First-principles data

We ran PET-MAD-S 1.6 (machine-learned potential) on CdZn4Se5 (cadmium zinc selenide) in R3m (under biaxial strain of -0.75% in the (0001) plane) (remark: without LO-TO splitting) and found that its maximum zone-center phonon frequency (no LO-TO splitting) is 241 cm-1.